DFT results

| Crystal | Space group | Theory | Hole effective mass mh* in the (001) plane [m0] | Effective mass of holes in the c direction [m0] |
|---|---|---|---|---|
| Ba3Sr3Sb4As2 | P-62m | r²SCAN+rVV10 | 0.93 | 0.42 |